| Crystal | Symmetry | Theory | Surface energy γ (RPA) [J m⁻²] |
|---|---|---|---|
| In2TaTi3C2 | P3m1 | RPA on RPBE's orbitals, for r2SCAN+rVV10's lowest face | 2.05 |
| cubic zirconium nitride | - | RPA on RPBE's orbitals, for r2SCAN+rVV10's lowest face | 1.89 |
| GaNiCa2 | R3m | RPA on RPBE's orbitals, for r2SCAN's lowest face | 0.34 |
| CaTi3N4 | Pm-3m | RPA on RPBE's orbitals, for r2SCAN+rVV10's lowest face | 0.85 |
| IrNi2La2 | Immm | RPA on RPBE's orbitals, for r2SCAN+rVV10's lowest face | 1.14 |
| WSi | P4/nmm | RPA on RPBE's orbitals, for r2SCAN's lowest face | 2.73 |
| HfGeTe | P4/nmm | RPA on RPBE's orbitals, for PBEsol's lowest face | 0.32 |
| B2 HfRu | Pm-3m | RPA on RPBE's orbitals, for r2SCAN+rVV10's lowest face | 2.81 |
| cubic NbBaO3 | - | RPA on RPBE's orbitals, for r2SCAN's lowest face | 1.38 |
| LiIrAl2 | Fm-3m | RPA on RPBE's orbitals, for r2SCAN's lowest face | 1.46 |
| CaNi3Al2 | P6/mmm | RPA on RPBE's orbitals, for r2SCAN's lowest face | 1.70 |
| ordered Hf0.5Ti0.5B2 | P6/mmm | RPA on RPBE's orbitals, for r2SCAN's lowest face | 3.36 |
| Zr2CN | R-3m | RPA on RPBE's orbitals, for r2SCAN's lowest face | 1.88 |
| AlTi3B4 | P-6m2 | RPA on RPBE's orbitals, for r2SCAN+rVV10's lowest face | 2.32 |
| ZnZr3 | I4/mmm | RPA on RPBE's orbitals, for r2SCAN's lowest face | 1.81 |
| YZrSn | P4/nmm | RPA on RPBE's orbitals, for PBEsol's lowest face | 0.91 |
| Be4V | I4/mmm | RPA on RPBE's orbitals, for r2SCAN's lowest face | 1.86 |
| C49 hafnium disilicide | Cmcm | RPA on RPBE's orbitals, for r2SCAN+rVV10's lowest face | 1.59 |
| Al2GaAg | R-3m | RPA on RPBE's orbitals, for r2SCAN's lowest face | 0.79 |
| NaCl-type protactinium monocarbide | - | RPA on RPBE's orbitals, for r2SCAN's lowest face | 2.06 |
| V7Ge | Pm-3 | RPA on RPBE's orbitals, for r2SCAN's lowest face | 2.69 |
| Pd2Ag2Al | I4/mmm | RPA on RPBE's orbitals, for r2SCAN's lowest face | 1.25 |
| AgZnAl2 | R3m | RPA on RPBE's orbitals, for r2SCAN's lowest face | 0.93 |